Simulation summary

Al3As6GaIn2 in #156 by PET-OMat-S (machine-learned potential) → orientation-averaged phonon thermal conductivity at 300 K 15.36 W m⁻¹ K⁻¹, κ_lat ⊥ c at 300 K 18.79 W m⁻¹ K⁻¹, κL along the c axis at 300 K 8.499 W m⁻¹ K⁻¹, isotopically pure lattice thermal conductivity κ_pure at 300 K, averaged over x, y and z 15.40 W m⁻¹ K⁻¹
kesterite Cu2Se4SnZn, pressure: 3 GPa by PET-OMAD-S (machine-learned potential) → orientation-averaged phonon thermal conductivity at 300 K 6.249 W m⁻¹ K⁻¹, κ_lat ⊥ c at 300 K 6.186 W m⁻¹ K⁻¹, κL along the c axis at 300 K 6.374 W m⁻¹ K⁻¹, isotopically pure lattice thermal conductivity κ_pure at 300 K, averaged over x, y and z 6.365 W m⁻¹ K⁻¹; vs experiment: Cu2Se4SnZn (I-4) at ambient pressure: thermal conductivity 3.2 W/(m K)
TiSnO4 in I-4m2 by r2SCAN (remark: doubtful: two programs disagree under PBEsol) → orientation-averaged phonon thermal conductivity at 300 K 11.47 W m⁻¹ K⁻¹, isotopically pure lattice thermal conductivity κ_pure at 300 K, averaged over x, y and z 11.57 W m⁻¹ K⁻¹
S3SeZn4 in #215 by r2SCAN → orientation-averaged phonon thermal conductivity at 300 K 20.05 W m⁻¹ K⁻¹, isotopically pure lattice thermal conductivity κ_pure at 300 K, averaged over x, y and z 21.40 W m⁻¹ K⁻¹